Simulation summary

Calculations on Rb₂AgTaSe₄ (Fddd, no. 70) with r2SCAN+rVV10 yield a field gradient Vzz (Ta) of -4.34 ×10²¹ V/m², a field gradient's asymmetry (Ta) of 0.19, a quadrupole coupling size (Ta) of 333 MHz, a highest NQR line (Ta) of 71.0 MHz, a field gradient Vzz (Se) of 10.4 ×10²¹ V/m² and a field gradient's asymmetry (Se) of 0.37.